First-principles data

formula; system; functional; remark; result
clean Ge(100)-p(2×2) with buckled dimers; "C atom (in C6H18HfN3; bonded to 3 H and N; one of 6 alike) of the adsorbed product of the step Hf(NMe2)4 → Hf(NMe2)3* + NMe2*, adsorbate coverage of 0.78 per nm²"; r²SCAN ΔSCF on r²SCAN+rVV10 geometries; "its lab check passed, but had no case like this; the product may have lower forms"; EB(C 1s) (adsorbate-free surface E_vac = 0, calibrated to one experimental line) 290.63 eV
clean C54 TiSi2(001) surface; "C atom (bonded to 3 H and C; 2.5 Å above the adsorbate-free surface's top heavy atom) of intact adsorbed acetone, adsorbate coverage of 0.64 per nm²"; r²SCAN ΔSCF on r²SCAN+rVV10 geometries; "its lab check passed, but had no case like this; the thin slab distorts; the surface is metastable, as it has a lower form"; EB(C 1s) (EF = 0, calibrated to one experimental line) 285.28 eV
bare AlN(10-10); "C atom (in C2H3O2; bonded to 3 H and C) of reacted acetic acid (split into C2H3O2 (on Al) and H (on N)), coverage 1.08 per nm²"; HSE06 ΔSCF on r²SCAN+rVV10 geometries; "its lab check passed, but had no case like this; other products may be lower"; EB(C 1s) (adsorbate-free surface E_vac = 0, calibrated to one experimental line) 290.93 eV
Ru(0001) surface with a 1/4 ML p(2×2) oxygen adlayer in hcp hollow sites; C atom (bonded to 3 H, and to 3 Ru of the surface) of intact adsorbed CH3, adsorbate coverage of 0.99 per nm²; RPBE ΔSCF on r²SCAN+rVV10 geometries; -; EB(C 1s) (EF = 0, calibrated to one experimental line) 283.95 eV
p(2×1)-O/Mo(110) (0.5 ML, threefold hollow); "C atom (bonded to 2 H, C and Ga; one of 3 alike) of intact adsorbed GaEt3, adsorbate coverage of 0.89 per nm²"; RPBE ΔSCF on r²SCAN+rVV10 geometries; "its lab check passed, but had no case like this; at best metastable, as a reacted form is lower"; EB(C 1s) (EF = 0, calibrated to one experimental line) 283.09 eV
clean Si(100)-p(2×2) with buckled dimers; C atom (bonded to 3 H and C) of intact adsorbed EtCOOH, adsorbate coverage of 0.85 per nm²; PBEsol ΔSCF on r²SCAN+rVV10 geometries; -; EB(C 1s) (adsorbate-free surface E_vac = 0, calibrated to one experimental line) 289.58 eV
dried a-SiO2 with strained, exposed Si atoms and 1.4 free OH groups per nm²; "C atom (in C2H5; bonded to 2 H and C, and to Si of the surface) of reacted AlEt3 (split into C4H10Al (on O) and C2H5 (on Si)), adsorbate coverage of 0.69 per nm²"; HSE06 ΔSCF on r²SCAN+rVV10 geometries; "its lab check passed, but had no case like this; one small patch, and a learned potential made the glass; the surface is metastable, as it has a lower form; other products may be lower"; EB(C 1s) (adsorbate-free surface E_vac = 0, calibrated to one experimental line) 290.34 eV
β-Si3N4(0001) with 6.0 NH2 and 6.0 NH per nm²; "C atom (in C5MoO5; bonded to O and Mo; C-O 1.15 Å, C-Mo 1.97 Å) of the adsorbed product of the step Mo(CO)6 → Mo(CO)5* + CO, coverage 0.67 per nm²"; HSE06 ΔSCF on r²SCAN+rVV10 geometries; "its lab check passed, but had no case like this; the product may have lower forms"; EB(C 1s) (adsorbate-free surface E_vac = 0, calibrated to one experimental line) 290.72 eV
bare CoSi2(111), ending in a Si-Co-Si trilayer; "C atom (bonded to O and Co; C-O 1.14 Å, C-Co 1.80 Å; one of 2 alike) of intact adsorbed Co(CO)3(NO), coverage 0.91 per nm²"; r²SCAN ΔSCF on r²SCAN+rVV10 geometries; "its lab check passed, but had no case like this; at best metastable, as a reacted form is lower"; EB(C 1s) (EF = 0, calibrated to one experimental line) 286.28 eV
clean m-HfO2(-111); C atom (bonded to 3 H and Ga, and to Hf of the surface) of intact adsorbed GaMe3, adsorbate coverage of 0.76 per nm²; PBEsol ΔSCF on r²SCAN+rVV10 geometries; its lab check passed, but had no case like this; EB(C 1s) (adsorbate-free surface E_vac = 0, calibrated to one experimental line) 288.72 eV
gaseous trimethoxy(phenyl)silane (SiPh(OMe)3); "C atom (bonded to H and 2 C; C-C 1.39 to 1.40 Å; one of 2 alike), isolated gas-phase molecule"; PBEsol ΔSCF on r²SCAN+rVV10 geometries; -; "C 1s XPS binding energy on the vacuum scale with single-line experimental calibration 290.14 eV; XPS chemical shift of C 1s vs. C bonded to 4 H in CH4(g) -0.70 eV"
clean RuAl(110); C atom (bonded to 3 C, and to Ru of the surface) of intact adsorbed Pt(MeCp)Me3, adsorbate coverage of 1.00 per nm²; RPBE ΔSCF on r²SCAN+rVV10 geometries; "its lab check passed, but had no case like this; partly dissociated, with a bond stretched by over 18%; at best metastable, as a reacted form is lower"; EB(C 1s) (EF = 0, calibrated to one experimental line) 284.21 eV
Ir(111), with a quarter layer of O in fcc hollows (2×2); "C atom (bonded to O and Mo; one of 4 alike) of intact adsorbed Mo(CO)6, coverage 0.98 per nm²"; r²SCAN ΔSCF on r²SCAN+rVV10 geometries; "its lab check passed, but had no case like this; partly dissociated, with a bond stretched by over 18%; at best metastable, as a reacted form is lower; a bond of the surface opens"; EB(C 1s) (EF = 0, calibrated to one experimental line) 286.13 eV
bare Rh(111); C atom (bonded to 3 H and Al) of intact adsorbed AlMe2Cl, coverage 1.01 per nm²; RPBE ΔSCF on r²SCAN+rVV10 geometries; "its lab check passed, but had no case like this; partly dissociated, with a bond stretched by over 18%; at best metastable, as a reacted form is lower"; EB(C 1s) (EF = 0, calibrated to one experimental line) 283.09 eV
gaseous tris(N,N'-diisopropylformamidinato)indium (In(iPr-fmd)3); "C atom (bonded to H, N and 2 C; one of 6 alike), isolated molecule"; PBEsol ΔSCF on r²SCAN+rVV10 geometries; its lab check passed, but lacked some of these elements; "C 1s XPS binding energy on the vacuum scale with single-line experimental calibration 290.94 eV; XPS chemical shift of C 1s vs. C bonded to 4 H in CH4(g) 0.10 eV"
(0001)-oriented α-Al2O3 with its surface hydroxylated to 15.3 bridging OH per nm²; "C atom (in C8H11O2Si; bonded to 3 H and O; one of 2 alike) of the adsorbed product of the step O-H* + SiPh(OMe)3 → O-SiPh(OMe)2* + MeOH, adsorbate coverage of 0.73 per nm²"; HSE06 ΔSCF on r²SCAN+rVV10 geometries; "its lab check passed, but had no case like this; the product may have lower forms"; EB(C 1s) (adsorbate-free surface E_vac = 0, calibrated to one experimental line) 291.23 eV
bare (0001)-oriented cobalt surface; "C atom (in C3H7ClSi; bonded to 2 H, C and Si) of reacted Si(nPr)Cl3 (split into C3H7ClSi (on Co) and 2 × Cl (on Co)), adsorbate coverage of 1.19 per nm²"; r²SCAN ΔSCF on r²SCAN+rVV10 geometries; "its lab check passed, but had no case like this; other products may be lower"; EB(C 1s) (EF = 0, calibrated to one experimental line) 283.87 eV
bare amorphous InGaZnO4; "C atom (in C2H5; bonded to 2 H and C, and to Ga of the surface) of reacted GaEt3 (split into C4H10Ga (on O) and C2H5 (on Ga)), coverage 0.86 per nm²"; HSE06 ΔSCF on r²SCAN+rVV10 geometries; "its lab check passed, but had no case like this; one small patch, and a learned potential made the glass; other products may be lower"; EB(C 1s) (adsorbate-free surface E_vac = 0, calibrated to one experimental line) 289.47 eV
clean m-ZrO2(-111); "C atom (in C5H7O2; bonded to 3 H and C; one of 2 alike) of reacted acetylacetone (enol) (split into C5H7O2 (on Zr) and H (on O)), adsorbate coverage of 0.75 per nm²"; HSE06 ΔSCF on r²SCAN+rVV10 geometries; "its lab check passed, but had no case like this; other products may be lower"; EB(C 1s) (adsorbate-free surface E_vac = 0, calibrated to one experimental line) 290.18 eV
bare W(110); C atom (bonded to 2 O and C, and to W of the surface) of intact adsorbed acetic acid, coverage 0.88 per nm²; r²SCAN ΔSCF on r²SCAN+rVV10 geometries; "its lab check passed, but had no case like this; at best metastable, as a reacted form is lower"; EB(C 1s) (EF = 0, calibrated to one experimental line) 286.50 eV
bare (111)-oriented copper surface; "C atom (in C6H6N; bonded to H and 2 C, and to Cu of the surface) of the adsorbed product of the step aniline → NHPh* + H* (aniline dissociates at a bond to H), adsorbate coverage of 1.14 per nm²"; RPBE ΔSCF on r²SCAN+rVV10 geometries; "its lab check passed, but had no case like this; the product may have lower forms"; EB(C 1s) (EF = 0, calibrated to one experimental line) 284.25 eV